Simulation summary

a free-standing (10-10) film of 6 cation layers cut from wurtzite (P63mc) GaN (2×1 cell, with 2 HCl taken up on each face per 33 Å² cell) was studied in r²SCAN+rVV10 (remark: not checked against measurements), where its surface stress along the 6.37 Å cell edge (tensile positive) equals -1.97 N/m, its diagonal component of the surface stress tensor perpendicular to the 6.37 Å lattice vector (tension taken as positive) equals -0.80 N/m and its magnitude of the surface stress fxy (x along the 6.37 Å cell edge) equals 0.01 N/m.